First-principles data

MgZnCl4, Cu substituting for Zn in a sheet, 25% Cu by HSE06+D3(BJ) => EA 5.80 eV
Be2CdZnTe3Se (space group Cm), (010) surface, 4.1 Å film by r²SCAN => E_vac − E_VBM 5.83 eV
TiSSe, 2D sheet by LDA (remark: doubtful) => EA 6.05 eV
GaSb, (110)-oriented film, about 9 Å thick, with P for the outermost Sb by HSE06@PBE => computed minimum direct band gap 0.851 eV